At the r²SCAN+rVV10//rev-vdW-DF2 level, the reaction Ru(acac)3* → Ru(CH3C(O)CHC(CH2)O)(acac)2* + H* on Ru(0001) (acac: acetylacetonate) (remark: the same calculation in rev-vdW-DF2 missed its lab check; an adsorbed state has a lower form, perhaps behind a barrier) shows a forward activation barrier from the adsorbed reactant of 0.05 eV. At the optB88-vdW//rev-vdW-DF2 level, the surface reaction SiHN(CH3)2_ads → SiN(CH3)2_ads + H_ads on single-crystal Mo(111) (remark: the same calculation in rev-vdW-DF2 missed its lab check) shows a forward activation barrier from the adsorbed reactant of 0.19 eV.